Calculated properties

Task: estimate the r2SCAN result for interstitial H near the interface of Al2O3 on Al0.25Ga0.75N(0001) (5.0 Å into the Al0.25Ga0.75N from interface 2, the N face, (000-1), of Al0.25Ga0.75N against Al2O3, bonded to 1 N at charge +1, bonded to 2 Al + 1 Ga at charge -1) (remark: one site in one model; the same calculation in HSE06 missed its lab check).
Answer: effective correlation energy U (charge 0) -2.30 eV

Q: What does r2SCAN give for a near-interface Ge vacancy in Al2O3/Ge(001) (7.6 Å into the Ge from interface 1, the upper (001) face of Ge against Al2O3, at a site bonded to 4 Ge) (remark: one site in one model; includes a wider rearrangement of the stack; a nearby site is lower; a lower state of another sort isn't counted; not converged with the cell's size; the same calculation in HSE06 missed its lab check)?
A: The effective correlation energy U (charge -3) is 0.26 eV.

Q: What does r2SCAN give for a Si vacancy near the interface of Si2N2O on Si(001) (0.9 Å into the Si from interface 2, at a site bonded to 1 N + 1 O + 2 Si) (remark: one site in one model; includes a wider rearrangement of the stack; the carrier is trapped on other atoms nearby; a broken-symmetry spin state; the same calculation in HSE06 missed its lab check)?
A: The effective correlation energy U (charge -1) is 0.53 eV.

Q: What does HISS give for indium interstitial close to the amorphous Al2O3/amorphous InGaZn4O7 interface (4.5 Å into the amorphous Al2O3 from interface 2, bonded to 6 O at charge +3, bonded to 1 Al + 1 O at charge +1) (remark: one site in one model; the same calculation in HSE06 missed its lab check)?
A: The effective correlation energy U (charge +2) is -1.12 eV.

Task: estimate the HISS result for an O vacancy near the interface of HfO2/SiO2 on Si(001) (model 2) (2.8 Å into the amorphous SiO2 from interface 3, the second interface of SiO2 with HfO2, at a site bonded to 2 Si) (remark: one site in one model; the carrier is trapped on other atoms nearby; its rebonding leaves an atom further out short of a bond; the defect moves or rebonds away from this site; not converged with the cell's size; the same calculation in HSE06 missed its lab check).
Answer: effective correlation energy U (charge +1) -2.50 eV

Q: What does HISS give for Ga_Hf near the a-HfO2/a-InGaZnO4 interface (2.0 Å into the amorphous HfO2 from interface 2, at a site bonded to 6 O) (remark: one site in one model; involves a charge at which the stack's own anions bond to each other; not converged with the cell's size; the same calculation in HSE06 missed its lab check)?
A: The effective correlation energy U (charge 0) is -1.41 eV.

Q: What does r2SCAN give for Ga on Si's site near the interface of SiO2 on the polar faces of GaN (2.0 Å into the amorphous SiO2 from interface 2, the N face, (000-1), of GaN against SiO2, at a site bonded to 1 N + 3 O) (remark: one site in one model; involves a charge at which the stack's own anions bond to each other; the same calculation in HSE06 missed its lab check)?
A: The effective correlation energy U (charge 0) is 0.99 eV.

Task: estimate the TASK result for hydrogen interstitial close to the amorphous ZrO2/amorphous Al2O3 interface (0.3 Å into the amorphous Al2O3 from interface 2, bonded to 1 O at charge +1, bonded to 2 Zr at charge -1) (remark: one site in one model; the H stays a proton, with its electrons on the stack's own atoms; its depth differs with its charge; the same calculation in HSE06 missed its lab check).
Answer: effective correlation energy U (charge 0) -2.82 eV

Q: What does HSE06 give for an O vacancy near the interface of orthorhombic HfO2(100) on amorphous Al2O3 (4.6 Å into the orthorhombic HfO2 from interface 2, at a site bonded to 3 Hf) (remark: one site in one model; this method missed its lab check)?
A: The effective correlation energy U (charge +1) is 0.49 eV, the effective correlation energy U (charge 0) is 1.36 eV and the effective correlation energy U (charge -1) is -0.33 eV.

Q: What does HSE06 give for interstitial H near the interface of HfO2 on Si(001) (0.7 Å into the amorphous HfO2 from interface 1, the upper (001) face of Si against HfO2, bonded to 1 O at charge +1, bonded to 1 Hf + 1 Si at charge -1) (remark: one site in one model; its rebonding leaves an atom further out short of a bond; its depth differs with its charge; this method missed its lab check)?
A: The effective correlation energy U (charge 0) is -2.60 eV.

Task: estimate the r2SCAN result for C_Si near the interface of SiO2 with the polar (0001) and (000-1) faces of 4H-SiC (1.3 Å into the amorphous SiO2 from interface 2, the C face, (000-1), of 4H-SiC against SiO2, at a site bonded to 4 O) (remark: one site in one model; involves a charge that breaks a bond of the interface's own; the same calculation in HSE06 missed its lab check).
Answer: effective correlation energy U (charge 0) 2.05 eV

Q: What does HISS give for O_i in a-In-Ga-Zn-O (In:Ga:Zn = 1:2:1) (at a site where it rests at charge 0 as a peroxide ion, with O bonded to Ga at 1.87 Å, Zn at 2.22 Å, and O bonded to Zn at 1.96 Å, In at 2.15 Å) (remark: a learned potential made the glass; not checked against measurements, and a related check on crystals missed; a single hole may be bound too weakly; one site in one model; includes a lasting rearrangement of the glass)?
A: The effective correlation energy U is -0.58 eV.

Q: What does HSE06 give for substitutional N on the O site in amorphous In-Ga-O (In:Ga = 1:5) (at an O site originally bonded to Ga at 1.84 Å, Ga at 1.85 Å, Ga at 2.14 Å) (remark: a learned potential made the glass; not checked against measurements, and a related check on crystals missed; a single hole may be bound too weakly; one site in one model)?
A: The effective correlation energy U is 0.39 eV.

Q: What does r2SCAN give for a Ga vacancy near the interface of pseudomorphic Al0.25Ga0.75N on GaN(0001) (1.6 Å into the Al0.25Ga0.75N from interface 1, the Ga face, (0001), of GaN against Al0.25Ga0.75N, at a site bonded to 4 N) (remark: one site in one model; the defect moves or rebonds away from this site; a broken-symmetry spin state; the same calculation in HSE06 missed its lab check)?
A: The effective correlation energy U (charge +2) is -0.49 eV and the effective correlation energy U (charge +1) is 0.11 eV.

Q: What does TASK give for Fe_In near the a-HfO2/a-In3GaZn2O8 interface (0.7 Å into the amorphous In3GaZn2O8 from interface 2, at a site bonded to 6 O) (remark: one site in one model; includes a wider rearrangement of the stack)?
A: The effective correlation energy U (charge 0) is 1.76 eV.

Q: What does r2SCAN give for N_O near the a-HfO2/a-InGa3Zn2O8 interface (0.6 Å into the amorphous InGa3Zn2O8 from interface 1, at a site bonded to 1 Ga + 1 Hf + 1 Zn) (remark: one site in one model; includes a wider rearrangement of the stack; not converged with the cell's size; an unsure charge correction; the same calculation in HSE06 missed its lab check)?
A: The effective correlation energy U (charge +4) is 0.27 eV.

Task: estimate the HSE06 (relaxed in HSE06) result for an interstitial O2 molecule in amorphous In-Ga-Zn oxide (In:Ga:Zn = 2:1:1) (at a site beside a void where it rests at charge 0 as a triplet O2 molecule, with O bonded to In at 2.56 Å, and O bonded to no metal) (remark: a learned potential made the glass; not checked against measurements, and a related check on crystals missed; one site in one model).
Answer: effective correlation energy U 0.23 eV

Task: estimate the HISS result for an interfacial O vacancy in the SiO2/Si(001) model 3 (5.6 Å into the amorphous SiO2 from interface 1, at a site bonded to 2 Si) (remark: one site in one model; includes a wider rearrangement of the stack; not converged with the cell's size; the same calculation in HSE06 missed its lab check).
Answer: effective correlation energy U (charge +1) -2.67 eV

Task: estimate the r2SCAN result for a near-interface hydrogen interstitial in Al2O3/4H-SiC(0001) (0.4 Å into the amorphous Al2O3 from interface 2, the C face, (000-1), of 4H-SiC against Al2O3, bonded to 1 C at charge +1, bonded to 1 C at charge -1) (remark: one site in one model; includes a wider rearrangement of the stack; the H stays a proton, with its electrons on the stack's own atoms; the same calculation in HSE06 missed its lab check).
Answer: effective correlation energy U (charge 0) -3.57 eV

Task: estimate the HISS result for oxygen interstitial close to the amorphous Hf0.5Zr0.5O2/amorphous SiO2 interface (4.0 Å into the amorphous Hf0.5Zr0.5O2 from interface 1, bonded to 3 Hf + 1 O at charge +2, bonded to 1 Hf + 1 Si at charge -2) (remark: one site in one model; includes a wider rearrangement of the stack; the defect moves or rebonds away from this site; not converged with the cell's size; the same calculation in HSE06 missed its lab check).
Answer: effective correlation energy U (charge +1) -0.62 eV

Task: estimate the HISS result for Ta on Hf's site near the interface of monoclinic HfO2(001) on amorphous SiO2 (1.0 Å into the monoclinic HfO2 from interface 2, at a site bonded to 7 O) (remark: one site in one model; the same calculation in HSE06 missed its lab check).
Answer: effective correlation energy U (charge 0) 1.06 eV

Task: estimate the HSE06 result for near-interfacial V_O in an amorphous La2O3/SiO2 bilayer, both layers amorphous (3.3 Å into the amorphous SiO2 from interface 2, at a site bonded to 2 Si) (remark: one site in one model; a nearby site is lower; a lower state of another sort isn't counted; this method missed its lab check).
Answer: effective correlation energy U (charge +1) -1.00 eV

Task: estimate the HISS result for Al_Si near the SiO2/Al0.25Ga0.75N heterointerface on the polar faces (1.3 Å into the amorphous SiO2 from interface 2, the N face, (000-1), of Al0.25Ga0.75N against SiO2, at a site bonded to 1 N + 3 O) (remark: one site in one model; involves a charge at which the stack's own anions bond to each other; the same calculation in HSE06 missed its lab check).
Answer: effective correlation energy U (charge 0) -0.21 eV

Task: estimate the TASK result for a vacant O site near the amorphous Al2O3/monolayer WSe2 interface (5.8 Å into the amorphous Al2O3 from interface 1, at a site bonded to 4 Al) (remark: one site in one model; an unsure charge correction; a lower structure may be missing; the same calculation in HSE06 missed its lab check).
Answer: effective correlation energy U (charge +1) -1.58 eV